Simulation summary

Within rev-vdW-DF2, SiH2CH3 adsorbed on Si-terminated CoSi2(111) is found to have a net adsorbate charge (Bader partitioning of the electron density) of 0.06 e, a work-function difference between the surface with and without the adsorbate, one adsorbate per 1.12 nm² of -0.10 eV and a highest unscaled harmonic adsorbate frequency ω_max of 3023 cm-1.

Within LAK on r2SCAN geometries, Sn-substituted GaN (P63mc, Ga-site dopant fraction 2.78%, dopant concentration 1.2×10²¹ cm⁻³) (periodic array of neutral dopants, at the undoped r2SCAN lattice, no spin-orbit coupling) (remark: not checked against measurements) is found to have an rms electron–impurity matrix element times supercell volume at momentum transfer 0.61 Å⁻¹, 1.21 eV from the band edge of 150 eV Å³.

initially bare rutile SnO2(110), after adsorbing 4.7 HCl per nm² (1.29 nm² cell) was studied in r2SCAN+rVV10 (remark: from a provisional projection; sensitive to the slab's thickness), where its mean ICOHP in the starting surface of the tin–oxygen back bonds that remain intact, surface Sn subsequently bonded to 1 added Cl equals -5.00 eV and its mean ICOHP of the intact Sn–O back bonds after modification, for surface Sn bonded to 1 added Cl equals -4.49 eV.

Diffusion of interstitial bromine in nickel monoaluminide (NiAl) [Pm-3m] was studied in r2SCAN+rVV10 on rescaled r2SCAN geometries (remark: not checked against measurements; the small cell strains the interstitial, raising its energy; the small cell strains the saddle, raising its energy), where its migration barrier for 3D diffusion without ZPE correction equals 0.38 eV and its ZPE-corrected 3D migration barrier (ZPE from r2SCAN) equals 0.37 eV.

An O atom (bonded to 2 In and 1 Ga; 1.67 Å from the defect) at interstitial H (charge -1; as a hydroxyl; nearest metals Ga at 2.5 Å, Ga at 2.6 Å, In at 2.7 Å, In at 2.7 Å and In at 2.8 Å) in a-In–Ga–Zn–O with cation ratio In:Ga:Zn = 2:1:1 was studied in LAK on r2SCAN geometries (remark: such values missed their lab check; a learned potential made the glass; metals trap two of the electrons, and in HSE06 such forms are almost never as stable as charge +1; includes a lasting rearrangement of the glass), where its ¹⁷O C_Q equals 4.08 MHz.

Within PBE0-D3(BJ)//ωB97X-D3(BJ), MoI4 + HCl → MoHClI4 (gas phase, oxidative addition) (remark: the same calculation in ωB97M-V missed its lab check on activation energies) is found to have a 298 K activation enthalpy for the singlet channel measured from the separated-reactant asymptote of 118.8 kJ/mol.

Within a collision-limit estimate on ωB97M(2)//PBE0-D3(BJ), the gas-phase reaction TaO(OiPr)3 → TaO(OiPr)2 + OiPr (remark: not checked against measurements) is found to have an upper bound on log10(k∞/s⁻¹) at 200 °C of -33.4, an upper bound on log10(k∞/s⁻¹) at 300 °C of -23.8 and an upper bound on log10(k∞/s⁻¹) at 400 °C of -17.1.

The hydrogen–hafnium complex (H_i–Hf_Si) in α-quartz silicon dioxide [P3_221] (charge -1, C1 symmetry, local vibrational mode: the 4th highest of 4, mostly of atoms other than the defect's H, in a phonon gap) was studied in DFT-r2SCAN, where its fractional contribution to the mode kinetic energy from an O atom in the neighbourhood of the defect equals 0.45 and its fractional contribution to the mode kinetic energy from a Si neighbour 1.77 Å away from the H of the defect equals 0.40.

Within r2SCAN+rVV10//PBE0-D3(BJ), the gas-phase reaction Ru3(CO)12 → Ru3(CO)11 + CO (remark: the same calculation in ωB97M-V missed its lab check) is found to have a molar reaction enthalpy at 298 K of 161.0 kJ/mol.

Ir(111) slab with a NH3 adsorbate layer (1.03 nm² cell) was studied in harmonic free energies on RPBE//rev-vdW-DF2 (remark: rough, and ignores reactions), where its steady coverage at thermodynamic equilibrium under 10 Pa NH3 at 200 °C equals 0.0 per nm², its steady coverage at thermodynamic equilibrium under 10 Pa NH3 at 300 °C equals 0.0 per nm² and its steady coverage at thermodynamic equilibrium under 10 Pa NH3 at 400 °C equals 0.0 per nm².

the aqueous Si-Si cleavage reaction between HF and the SiH2(OH)-SiH3 cluster model of silicon (3 further explicit waters, etchant at 1 mol/L, an alternative to the lowest path found, associative path) was studied in r2SCAN-D4/SMD//B3LYP-D4 (remark: this method missed its lab check), where its Gibbs free energy barrier at 25 °C (largest rise from the reactants or any preceding minimum) equals 84.3 kJ/mol.

The reaction Hf(NMe2)4 → C8H23HfN4* + H* (by C-H scission, on the surface's metal atoms; Hf(NMe2)4 = tetrakis(dimethylamido)hafnium) on O-precovered W(110) (θ = 0.5 ML, threefold hollows, 2×1 structure) (1.13 nm² cell, gas at 10 Pa) was studied in transition-state theory on optB88-vdW//r2SCAN+rVV10 (remark: r2SCAN+rVV10 missed its lab check on sticking probabilities; with estimated vibrations), where its log10 of the reverse rate constant in s⁻¹ at 250 °C equals 10.0 and its log10 of the reactive uptake coefficient at 250 °C equals 0.0.

Within DFT-HSE06, C on O's site in wurtzite ZnO [P63mc] (charge -1, spin 1/2, about C1 symmetry, nucleus: Zn with 1 C at 1.97 Å and 3 O at 2.00 to 2.04 Å, 1.97 Å from the atom with the most spin) is found to have a ⁶⁷Zn electric quadrupole coupling e²qQ/h of -17.1 MHz, an asymmetry parameter of the electric-field-gradient (EFG) tensor of 0.85, a N↑ − N↓ in the atom's Voronoi cell of 0.055 electrons, a site-projected net spin of s character (PAW sphere) of 0.013 electrons, a N_p↑ − N_p↓ in the atom's PAW sphere of 0.020 electrons and an atomic d spin population ρ_d (PAW sphere) of 0.019 electrons.

Within optB88-vdW//r2SCAN+rVV10, the reaction [C6H5N]H* + HfCl4 → [C6H5N]HfCl3* + HCl at a full inhibitor layer of aniline (bound by aniline → C6H6N* + ½ H2; 2.0 per nm²) on bare cobalt(0001) (1.47 nm² cell) (remark: not checked against measurements; the separated products may be too high) is found to have an overall reaction energy, separated reactants to separated products of -0.70 eV.

Within LC-ωPBE-D3(BJ)/SMD//B3LYP-D4, breaking of the Mo–O bond in the MoO3 model compound MoO2(OH)-OMoO2OH by ethanoic acid under aqueous conditions (3 further explicit waters, etchant at 1 mol/L, a path on which the metal first binds the new group) (remark: this method missed its lab check; rough, as its top isn't a saddle; B3LYP-D4 and ωB97M-V disagree, so the saddle may be misplaced; the metal has fewer neighbors than in many solids, so may react far more easily than its film; the metal may hold too few waters; ωB97M-V's barriers on metals are below measured ones; forms with a further bridge, which can be much lower, were left out) is found to have a Gibbs free energy barrier at 25 °C (largest rise from the reactants or any preceding minimum) of 60.5 kJ/mol and a log10 of the Eyring rate constant per bond (s⁻¹) at 25 °C and 1 M etchant of 2.2.

bulk SiGe (F-43m) in which 3.12% of the silicon sites are occupied by gallium (impurity density 7.3×10²⁰ cm⁻³) (ordered alloy, periodic array of neutral dopants, at the undoped r2SCAN lattice, no spin-orbit coupling) was studied in HSE06 on r2SCAN geometries (remark: not checked against measurements), where its v_doped/v_undoped (band velocity at the Fermi surface, supercell folding corrected) equals 1.01, its spectral weight retained by the unfolded band at E_F equals 92 %, its relative Ga weight in the band's Fermi-surface states equals 4.3 % and its projection of the pristine host band onto the atom the dopant replaces, at the Fermi surface equals 1.3 %.